Relaxed structures from a DFT study of Mg on Hf's site next to N on O's site in HfZrO4 (Pc); polar orthorhombic phase, Hf and Zr in alternate (001) planes, at a 3-fold site of O

They can include metastable forms, forms that only their symmetry keeps from distorting, and reference structures, such as a clean host or a free molecule. Many lattices were held, and may come from another functional. Learned potentials proposed many of the starting structures, and made any amorphous part.

A supercell with the defect (15 Hf, 1 Mg, 1 N, 63 O and 16 Zr atoms, charge +3), relaxed in r2SCAN:
96
Lattice="10.5309 0 -0.0159 -0.0154 5.0511 10.1562 5.2654 -10.1022 -0.008" pbc="T T T"
Hf 5.434 -8.892 0.043
Hf 10.711 -8.937 -0.009
Hf 8.099 -6.225 -0.006
Hf 13.341 -6.234 0.024
Hf 10.704 -3.879 0.002
Hf 8.051 -1.184 0.009
O 6.689 -5.241 1.231
O 1.42 -0.231 1.223
O 4.052 0.143 1.229
O 9.325 0.181 1.244
O 11.969 -5.238 1.281
O 9.327 -4.886 1.269
O 4.064 -4.84 1.258
O 6.674 -0.213 1.264
O 11.212 -7.944 1.813
O 8.575 -7.235 1.822
O 13.931 -7.239 1.844
O 5.978 -2.902 1.792
O 11.256 -2.884 1.794
O 3.318 -2.202 1.767
O 8.627 -2.185 1.792
O 6.023 -7.959 1.859
Zr 5.186 -6.194 2.412
Zr 2.554 1.05 2.394
Zr 10.362 -6.244 2.529
Zr 7.76 -3.861 2.516
Zr 5.112 -1.223 2.531
Zr 10.388 -1.164 2.52
Zr 7.737 1.156 2.52
Zr 13.02 -3.884 2.557
O 6.559 -5.299 3.8
O 11.725 -5.237 3.842
O 9.182 -4.766 3.821
O 6.454 -0.194 3.819
O 1.336 -0.094 3.779
O 9.039 0.121 3.767
O 3.868 0.195 3.802
O 3.909 -5.135 3.858
O 12.48 -7.884 4.341
O 9.61 -7.289 4.328
O 4.495 -2.266 4.313
O 7.17 -2.897 4.355
O 12.46 -2.873 4.368
O 9.869 -2.083 4.419
O 5.257 -7.516 4.456
Hf 8.169 -6.03 5.139
Hf 5.435 -3.896 5.069
Hf 10.705 -3.806 5.071
Hf 8.01 -1.185 5.085
Hf 2.801 -1.145 5.073
Mg 10.515 0.498 5.053
Hf 5.441 1.177 5.053
Hf 13.181 -6.172 5.167
N 6.217 -7.387 5.267
O 9.3 -4.841 6.349
O 14.511 -4.799 6.339
O 6.638 -0.178 6.326
O 4.067 0.194 6.318
O 6.622 -5.24 6.377
O 11.898 -5.2 6.362
O 11.938 -0.202 6.368
O 9.219 0.122 6.401
O 0.714 2.167 6.39
O 5.996 2.228 6.819
O 3.275 2.854 6.845
O 8.692 2.868 6.811
O 5.923 -2.89 6.864
O 11.194 -2.875 6.911
O 8.552 -2.199 6.897
O 3.304 -2.117 6.917
Zr 10.35 -6.251 7.642
Zr 12.959 -3.787 7.621
Zr 5.118 -1.195 7.613
Zr 10.334 -1.179 7.643
Zr 2.553 1.089 7.639
Zr 7.748 1.163 7.585
Zr 15.525 -6.073 7.702
Zr 7.709 -3.835 7.67
O 6.436 -5.193 8.918
O 11.728 -5.239 8.892
O 9.082 -4.896 8.891
O 14.357 -4.845 8.885
O 6.505 -0.183 8.873
O 11.76 -0.185 8.914
O 3.862 0.171 8.9
O 9.129 0.211 8.921
O 1.795 2.24 9.255
O 9.787 -2.206 9.443
O 7.145 2.211 9.405
O 4.484 2.807 9.393
O 9.767 2.857 9.388
O 7.159 -2.853 9.465
O 12.437 -2.868 9.475
O 4.543 -2.169 9.475
Hf 5.454 1.174 10.126
Hf 2.766 3.822 10.107

A supercell with the defect (15 Hf, 1 Mg, 1 N, 63 O and 16 Zr atoms, charge +3), relaxed in HSE06:
96
Lattice="10.5309 0 -0.0159 -0.0154 5.0511 10.1562 5.2654 -10.1022 -0.008" pbc="T T T"
Hf 10.707 -8.931 0.003
Hf 8.097 -6.232 0.003
Hf 13.339 -6.241 0.034
Hf 10.7 -3.875 0.006
Hf 8.046 -1.19 0.017
Hf 5.43 -8.885 0.052
O 6.696 -5.233 1.239
O 1.429 -0.223 1.219
O 4.059 0.132 1.238
O 9.333 0.17 1.248
O 11.98 -5.228 1.286
O 4.077 -4.852 1.262
O 9.335 -4.898 1.276
O 6.683 -0.201 1.271
O 6.04 -7.945 1.845
O 11.225 -7.926 1.802
O 8.591 -7.256 1.806
O 13.949 -7.256 1.832
O 5.992 -2.885 1.776
O 11.267 -2.872 1.781
O 3.329 -2.218 1.757
O 8.637 -2.202 1.778
Zr 5.189 -6.189 2.411
Zr 2.556 1.038 2.391
Zr 10.358 -6.246 2.539
Zr 7.757 -3.858 2.524
Zr 5.111 -1.227 2.541
Zr 10.384 -1.168 2.518
Zr 7.732 1.157 2.53
Zr 13.017 -3.884 2.563
O 6.549 -5.289 3.803
O 11.713 -5.226 3.845
O 9.172 -4.768 3.826
O 6.438 -0.18 3.821
O 1.33 -0.106 3.765
O 9.024 0.109 3.766
O 3.855 0.185 3.805
O 3.898 -5.158 3.857
O 12.471 -7.872 4.327
O 9.605 -7.287 4.318
O 7.16 -2.884 4.335
O 4.489 -2.278 4.297
O 5.311 -7.547 4.445
O 12.454 -2.871 4.356
O 9.866 -2.084 4.406
Hf 5.437 -3.891 5.08
Hf 10.704 -3.797 5.077
Hf 2.8 -1.153 5.08
Hf 8.005 -1.189 5.096
Mg 10.514 0.463 5.053
Hf 5.435 1.185 5.064
Hf 13.167 -6.17 5.178
Hf 8.175 -6.023 5.155
N 6.224 -7.39 5.271
O 14.514 -4.802 6.343
O 6.645 -0.163 6.331
O 4.075 0.185 6.326
O 6.634 -5.222 6.383
O 11.902 -5.184 6.371
O 9.311 -4.852 6.356
O 11.952 -0.194 6.371
O 9.222 0.108 6.413
O 0.718 2.186 6.383
O 5.934 -2.869 6.848
O 6.005 2.246 6.806
O 3.283 2.841 6.837
O 8.694 2.863 6.8
O 11.205 -2.856 6.899
O 8.562 -2.22 6.881
O 3.315 -2.131 6.907
Zr 12.952 -3.779 7.63
Zr 5.114 -1.197 7.621
Zr 2.555 1.085 7.647
Zr 7.748 1.167 7.59
Zr 10.348 -6.25 7.651
Zr 15.508 -6.065 7.71
Zr 7.703 -3.834 7.68
Zr 10.329 -1.182 7.652
O 6.412 -5.179 8.916
O 11.705 -5.225 8.898
O 9.06 -4.913 8.892
O 14.331 -4.857 8.885
O 6.49 -0.169 8.874
O 11.745 -0.175 8.913
O 3.846 0.158 8.903
O 9.113 0.199 8.926
O 1.789 2.243 9.245
O 7.144 -2.839 9.448
O 9.773 -2.219 9.425
O 7.134 2.223 9.387
O 4.475 2.795 9.378
O 9.757 2.849 9.373
O 12.422 -2.855 9.462
O 4.531 -2.182 9.458
Hf 5.454 1.181 10.131
Hf 2.763 3.808 10.112

A supercell with the defect (15 Hf, 1 Mg, 1 N, 63 O and 16 Zr atoms, charge +3), relaxed in PBEsol:
96
Lattice="10.5309 0 -0.0159 -0.0154 5.0511 10.1562 5.2654 -10.1022 -0.008" pbc="T T T"
Hf 5.433 -8.892 0.043
Hf 10.712 -8.939 -0.011
Hf 8.1 -6.229 -0.005
Hf 13.343 -6.236 0.024
Hf 10.704 -3.88 0.002
Hf 8.052 -1.187 0.009
O 6.689 -5.242 1.239
O 1.416 -0.235 1.226
O 4.052 0.14 1.234
O 11.969 -5.239 1.289
O 9.326 -4.89 1.276
O 4.063 -4.841 1.265
O 6.673 -0.213 1.271
O 9.324 0.179 1.25
O 11.217 -7.94 1.809
O 8.581 -7.243 1.822
O 13.939 -7.246 1.838
O 5.982 -2.898 1.789
O 11.26 -2.883 1.793
O 3.322 -2.204 1.766
O 8.632 -2.191 1.789
O 6.03 -7.957 1.855
Zr 5.187 -6.193 2.414
Zr 2.551 1.041 2.389
Zr 10.361 -6.244 2.53
Zr 7.756 -3.864 2.515
Zr 5.11 -1.221 2.53
Zr 10.384 -1.166 2.518
Zr 7.734 1.155 2.518
Zr 13.017 -3.885 2.555
O 6.556 -5.289 3.801
O 11.723 -5.237 3.845
O 9.182 -4.761 3.822
O 6.45 -0.194 3.822
O 1.339 -0.102 3.775
O 9.028 0.116 3.765
O 3.867 0.199 3.804
O 3.908 -5.139 3.862
O 12.481 -7.885 4.335
O 9.617 -7.28 4.328
O 7.17 -2.898 4.35
O 4.496 -2.262 4.308
O 5.281 -7.506 4.437
O 12.463 -2.879 4.364
O 9.872 -2.076 4.417
Hf 8.171 -6.027 5.14
Hf 5.435 -3.895 5.066
Hf 10.706 -3.805 5.069
Hf 8.006 -1.187 5.087
Hf 2.803 -1.145 5.07
Mg 10.511 0.497 5.053
Hf 5.443 1.181 5.052
Hf 13.177 -6.171 5.171
N 6.234 -7.37 5.264
O 14.505 -4.796 6.345
O 6.636 -0.176 6.334
O 4.069 0.195 6.324
O 6.616 -5.239 6.385
O 11.894 -5.196 6.37
O 9.299 -4.839 6.358
O 11.941 -0.203 6.379
O 9.212 0.119 6.413
O 0.723 2.161 6.381
O 6.005 2.234 6.817
O 3.282 2.851 6.845
O 8.699 2.863 6.809
O 5.926 -2.886 6.859
O 11.198 -2.87 6.909
O 8.556 -2.206 6.896
O 3.308 -2.12 6.914
Zr 10.345 -6.25 7.64
Zr 12.955 -3.786 7.619
Zr 5.114 -1.193 7.61
Zr 10.329 -1.18 7.646
Zr 2.552 1.087 7.64
Zr 7.743 1.161 7.588
Zr 15.517 -6.067 7.701
Zr 7.703 -3.838 7.67
O 6.434 -5.195 8.921
O 11.726 -5.242 8.895
O 9.08 -4.896 8.894
O 14.352 -4.843 8.889
O 6.503 -0.186 8.877
O 11.758 -0.186 8.919
O 3.86 0.17 8.904
O 9.126 0.21 8.927
O 1.796 2.235 9.252
O 9.788 -2.205 9.438
O 7.146 2.206 9.401
O 4.485 2.808 9.388
O 9.767 2.858 9.383
O 7.16 -2.858 9.461
O 12.437 -2.871 9.47
O 4.544 -2.169 9.465
Hf 5.454 1.173 10.126
Hf 2.766 3.819 10.105

A supercell with the defect (15 Hf, 1 Mg, 1 N, 63 O and 16 Zr atoms, charge +3), relaxed in RPBE:
96
Lattice="10.5309 0 -0.0159 -0.0154 5.0511 10.1562 5.2654 -10.1022 -0.008" pbc="T T T"
Hf 5.438 -8.893 0.033
Hf 13.341 -6.234 0.014
Hf 10.707 -3.878 -0.001
Hf 8.055 -1.183 -0.001
O 6.679 -5.249 1.225
O 1.406 -0.242 1.225
O 4.04 0.155 1.224
O 9.313 0.193 1.24
O 11.957 -5.248 1.279
O 9.314 -4.874 1.266
O 4.049 -4.827 1.257
O 6.661 -0.226 1.259
O 11.199 -7.956 1.83
O 8.555 -7.216 1.85
O 5.966 -2.912 1.815
O 11.246 -2.893 1.818
O 3.308 -2.193 1.784
O 8.62 -2.174 1.812
O 6.009 -7.97 1.878
O 13.917 -7.227 1.861
Zr 5.18 -6.195 2.402
Zr 2.548 1.058 2.391
Zr 10.359 -6.242 2.517
Zr 7.758 -3.864 2.504
Zr 5.106 -1.217 2.52
Zr 10.387 -1.156 2.513
Zr 7.735 1.154 2.507
Zr 13.019 -3.891 2.552
O 6.563 -5.311 3.785
O 11.732 -5.256 3.833
O 3.918 -5.118 3.85
O 9.191 -4.754 3.809
O 6.461 -0.21 3.809
O 1.346 -0.089 3.776
O 9.042 0.133 3.755
O 3.872 0.215 3.795
O 9.624 -7.279 4.334
O 4.515 -2.239 4.329
O 12.501 -7.907 4.354
O 7.195 -2.921 4.374
O 12.485 -2.897 4.384
O 9.899 -2.052 4.442
O 5.212 -7.498 4.46
Mg 10.513 0.494 5.044
Hf 5.446 1.177 5.042
Hf 8.164 -6.035 5.119
Hf 5.435 -3.897 5.055
Hf 10.708 -3.808 5.062
Hf 8.01 -1.184 5.077
Hf 2.803 -1.143 5.065
Hf 13.191 -6.18 5.156
N 6.206 -7.393 5.257
O 9.285 -4.829 6.343
O 14.501 -4.792 6.333
O 6.626 -0.192 6.324
O 4.058 0.203 6.314
O 6.608 -5.255 6.371
O 11.888 -5.216 6.354
O 11.927 -0.212 6.369
O 9.21 0.139 6.398
O 0.706 2.155 6.396
O 5.989 2.215 6.837
O 8.688 2.872 6.831
O 5.912 -2.906 6.884
O 11.181 -2.891 6.933
O 8.543 -2.183 6.923
O 3.293 -2.108 6.939
O 3.269 2.859 6.853
Zr 10.345 -6.249 7.627
Zr 12.956 -3.796 7.609
Zr 5.115 -1.195 7.603
Zr 10.334 -1.175 7.636
Zr 2.551 1.087 7.629
Zr 7.744 1.158 7.578
Zr 15.527 -6.07 7.69
Zr 7.709 -3.842 7.655
O 11.744 -5.26 8.879
O 6.454 -5.211 8.909
O 9.098 -4.878 8.88
O 14.373 -4.825 8.877
O 6.516 -0.2 8.864
O 11.77 -0.198 8.907
O 3.872 0.187 8.892
O 9.141 0.227 8.912
O 1.81 2.225 9.261
O 7.166 2.188 9.422
O 4.504 2.83 9.405
O 9.787 2.875 9.397
O 7.185 -2.879 9.481
O 12.461 -2.893 9.488
O 9.814 -2.181 9.464
O 4.568 -2.144 9.493
Hf 10.698 -3.891 10.134
Hf 8.084 -1.173 10.139
Hf 5.454 1.172 10.118
Hf 2.768 3.827 10.1
